Computed values

| Formula | Space group | Theory | Remark | ΔH_mix relative to AgAuF4 (I4/mcm) and NaAuF4 (I4/mcm) [meV per atom] |
|---|---|---|---|---|
| NaAgAu2F8 | I422 | HSE06 | doubtful: it includes the strain energy of another functional's geometry | 1.154 |